orthorhombic NbTaC2 (Pmm2, #25); LDA; volume: 11.1 Å³ per atom
WTeO6 (P4mm); PBEsol; volume: 13.7 Å³ per atom
CdGa5P4 (R3m); PBE; volume: 22.6 Å³ per atom
orthorhombic AgMo (Cmmm, #65), (100) in-plane biaxial strain of +1%; r2SCAN; volume: 16.2 Å³ per atom
MnSSe (P2/m); vdW-DF-C09; volume: 18.1 Å³ per atom
MgZnHf2O6 (R3), at 6 GPa; PBEsol; volume: 11.0 Å³ per atom
orthorhombic LaSb2 (Cmce, #64), (001) in-plane biaxial strain of +1.2%; PET-OMat-S (machine-learned potential); volume: 31.3 Å³ per atom
Ti3Fe5 (Im-3m); EAM (force field); volume: 13.3 Å³ per atom